Simulation summary

r2SCAN gives the zirconium titanium palladium phosphide ZrTi<sub>2</sub>Pd<sub>4</sub>P<sub>4</sub> (#6) a N(E<sub>F</sub>) of 0.16 per eV per atom.